Computed values

tetragonal ordered PbTe0.5Se0.5 (space group No. 123)
functional: GFN1-xTB (tight binding)
remark: doubtful: the cell and its end members may not have kept one structure
mixing energy relative to PbSe and PbTe in the Fm-3m structure: 39.52 meV atom⁻¹